Calculated properties

compound  system  functional  remark  surface density of contacts between the film's O and the electrode's Rh [per nm²]  shortest O(film)–Rh(electrode) distance [Å]  average O(film)–Rh(electrode) bond length [Å]  surface density of contacts between the film's Hf and the electrode's Rh [per nm²]  shortest Hf(film)–Rh(electrode) distance [Å]  average Hf(film)–Rh(electrode) bond length [Å]
a shorted capacitor of polar (Pca21) Hf0.5Zr0.5O2 (111) between Rh(111) electrodes  6 cation planes thick, ordered alloy, fcc Rh strained to fit the film, abrupt single-domain model, polarization counted from cubic fluorite, with 1/2 O removed for each outermost cation at its top interface, polarized toward the top interface, at the interface that the polarization points toward  r2SCAN+rVV10  not checked against measurements  2.2  2.16  2.16  19.9  2.56  3.18